Computed values

| formula | space group | theory | remark | average electron effective mass [m_e] |
|---|---|---|---|---|
| PbSnSi₄Ge₆ | C2 | GLLB-SC | doubtful | 0.11 |